Formula & Space group & System & experiment & Theory & Remark & Result \\
\hline
LiNb3O8 & C2/c & - & - & DFT-PBEsol & - & mean electronic relative permittivity 5.724; long-wavelength refractive index (mean over directions) 2.393 \\
Ti$_{2}$GeC & No. 160 & - & Ti2GeC (P63/mmc): density 5.68 g/cm³ (theoretical density from lattice parameters) & DFT-r2SCAN & - & density 5.615 g/cm³; mean distance to the nearest neighbour 2.271 Å; lattice constant a 3.066 Å; lattice constant c 19.66 Å; mean distance from the Ge site to its 13 nearest neighbours 2.944 Å \\
hcp elemental cadmium & - & -2.25% uniaxial strain along [11-20] & - & DFT-HSE06 & - & lowest optical phonon at the zone centre (negative if imaginary) 37.71 cm⁻¹ \\
CsNa$_{2}$Bi & No. 59 & - & - & rVV10 & - & density of states within about 0.2 eV of the Fermi level 0.158 states/eV per atom \\
In$_{5}$AlP$_{6}$ & No. 156 & - & - & DFT-PBEsol & - & elastic constant C13 38.10 GPa; elastic constant C33 138.4 GPa; elastic constant C44 27.56 GPa; Poisson's ratio (Hill average) 0.293; Vickers hardness (empirical estimate) 5.037 GPa; longitudinal speed of sound in a polycrystal 5.065 km/s \\
WHfSe$_{3}$Te & No. 156 & on the lattice of WTiSe3Te & - & rVV10 & - & density of states within about 0.4 eV of the Fermi level 0.391 states/eV per atom \\
HfPb$_{2}$SiO$_{8}$ & No. 119 & - & - & rMGGAC & - & hole mass (harmonic mean over directions) 4.094 m_e \\
Y$_{4}$AgCd & No. 123 & - & - & DFT-PBEsol & - & volume 27 Å³ per atom \\
Hf$_{2}$NbN$_{2}$ & No. 166 & - & - & DFT-r2SCAN & - & density of states within about 0.2 eV of the Fermi level 0.377 states/eV per atom; Drude plasma energy (mean over directions) 4.938 eV; Drude plasma energy (in the basal plane) 4.079 eV; Drude plasma energy (along c) 6.314 eV; resistivity times mean free path, ρλ (mean over directions) 11.96 10⁻¹⁶ Ω m²; resistivity times mean free path, ρλ (in the basal plane) 16.48 10⁻¹⁶ Ω m² \\
3C-aluminium nitride & - & +3% biaxial strain in the (001) plane, other dimensions held & - & WC & - & energy relative to the unstrained cell 23.68 meV/atom; mean in-plane stress, positive in tension 11.93 GPa \\
NaAgPtCl6 & P312 & - & - & TASK & doubtful & hole mass (harmonic mean over directions) 3.358 m_e \\
HfNb$_{2}$Mo & No. 71 & - & - & LDA (VWN) & - & density of states within about 0.2 eV of the Fermi level 1.131 states/eV per atom; mean Fermi velocity 4.135 10⁵ m/s \\